Simulation summary

CsLaMgTe3 (Cmcm) by DFT-r2SCAN → rigidity modulus 8 GPa, Young's modulus 21 GPa
Nb7VN12 (Pm, no. 6) by DFT-r2SCAN → cell volume per atom 9.8 Å³ per atom
CsRbAg (R3m, no. 160) by r²SCAN+rVV10 → cell volume per atom 65.2 Å³ per atom
FePt4Cd (P4/mmm, no. 123) by DFT-r2SCAN → rigidity modulus 61 GPa, Young's modulus 166 GPa
Ti5Nb4Pt6B18 (R-3m), (0001) surface by DFT-r2SCAN → specific surface energy 1.41 J/m²
NaTiS4 (C2/c, no. 15) by DD-RSH-CAM → theoretical electronic band gap 1.86 eV
Sr3Te2Br2 (R-3m, no. 166) by r²SCAN+rVV10 → theoretical electronic band gap 2.78 eV
BeSiAs2 (Pna21, no. 33) by DFT-HSE06 → theoretical Eg (direct) 1.32 eV, theoretical Eg (with SOC) 1.21 eV, calculated density 4.12 g/cc, formation energy ΔEcp relative to the most competing phases 14 meV/atom